Calculations on trigonal CsTlTaCl6 (P3m1, trigonal) with PET-OMat-S (machine-learned potential) yield an atomic volume of 32.6 Å^3/atom.
Calculations on rhombohedral Ti3CuAg2S8 (R-3m, rhombohedral) with PET-MAD-S 1.6 (machine-learned potential) yield an atomic volume of 19.4 Å^3/atom.
With PET-MAD-S 1.6 (machine-learned potential), we obtain for cubic LiCu3ZrTe4 (P-43m, cubic) an atomic volume of 26.2 Å^3/atom.
Calculations on tetragonal CsRbCa2Bi2 (P4mm, tetragonal) with HSE06 yield an atomic volume of 44.6 Å^3/atom.
With HSE06, we obtain for Al5PAsSb3 (Imm2) an atomic volume of 26.1 Å^3/atom.
Calculations on triclinic KRb2SnPbCl8 (P-1, triclinic) with r2SCAN yield an atomic volume of 41.3 Å^3/atom.
Calculations on orthorhombic MgHf2Ti3Ni6 (Immm, orthorhombic) with MACE-MPA-0 (machine-learned potential) yield an atomic volume of 14.7 Å^3/atom.
With HSE06, we obtain for tetragonal Sr2CuGe2O7 (P-42_1m, tetragonal) an atomic volume of 15.0 Å^3/atom.